DFT results

With PBEsol, we obtain for a neutral Y vacancy (site 1 of 2) in Y8Sn5Bi in I-4 (28-atom cell) a density of states within about 0.4 eV of the Fermi level of 0.503 states/eV per atom.
With HSE03, we obtain for a neutral Ir vacancy (site 2 of 2) in CrIr3 in Pmmn (32-atom cell) a density of states within about 0.4 eV of the Fermi level of 0.707 states/eV per atom.
Calculations on C4 Ca2 Fe1 Mn3 in C2, No. 5 with PBEsol yield a density of states within about 0.4 eV of the Fermi level of 0.730 states/eV per atom, a spin polarisation near the Fermi level of -27.53 %, a largest spin moment on one atom of 0.838 μB and an energy of mixing from CaFe2C2 and CaMn2C2 in the Fddd structure of 3.978 meV/atom.
With r²SCAN, we obtain for an Au_Pt center (site 1 of 2) in Cu3 Pt4 in R3, No. 146 (1 of 16 replaced) a density of states within about 0.4 eV of the Fermi level of 0.738 states/eV per atom.